Computed values

Cd4Te3S (Pmm2), Cd vacancy, site 1b at 0 0.5 0.06, in the growth that favours it most | r²SCAN+rVV10 with HSE06 band edges | midgap formation energy 1.34 eV
3R-MoTe2 (R3m), Mo on Te's site, site 3a at 0 0 0.42, in the growth that favours it most | r²SCAN+rVV10 with HSE06 band edges | midgap formation energy 3.92 eV
SrCrO4 (I41/a), P on Cr's site, in the growth that favours it most | r²SCAN with HSE06 band edges (remark: further charges may be stable) | midgap formation energy 1.31 eV
andalusite (Al₂SiO₅), silicon-on-aluminum antisite, 4g (0.13, 0.36, 0), in the defect's most favourable growth limit | r²SCAN with HSE06 band edges (remark: further charges may be stable) | midgap formation energy 0.10 eV
1T-HfS2 (P-3m1), W on Hf's site, in the growth that favours it most | r²SCAN+rVV10 with HSE06 band edges | midgap formation energy 2.00 eV
CdAlAsSe (R3m), silicon-for-aluminum substitution, under the most favorable growth conditions for the defect | r²SCAN+rVV10 with HSE06 band edges | midgap formation energy 0.41 eV
CuGa2AsSe2 (I-4m2), C on As's site, in the growth that favours it most | r²SCAN with HSE06 band edges | midgap formation energy 1.68 eV
YSc₃Se₆ (P2₁/m), praseodymium-for-yttrium substitution, under the most favorable growth conditions for the defect | r²SCAN with HSE06 band edges | midgap formation energy 0.01 eV
FeAsS (P21/c), P on S's site, in the growth that favours it most | r²SCAN with HSE06 band edges | midgap formation energy 0.35 eV
BaSr₃O₄ (Cmmm), interstitial oxygen, under the most favorable growth conditions for the defect | r²SCAN with HSE06 band edges (remark: further charges may be stable) | midgap formation energy 1.33 eV
Cu₂WO₄ (P1̄), iron-for-copper substitution, 2i site, fractional coordinates 0.22, 0.7, 0.4, growth regime where this defect forms most readily | r²SCAN with HSE06 band edges | midgap formation energy 1.59 eV
1T-titanium disulfide, chromium-for-titanium substitution, under the most favorable growth conditions for the defect | r²SCAN+rVV10 with HSE06 band edges (remark: further charges may be stable) | midgap formation energy 0.10 eV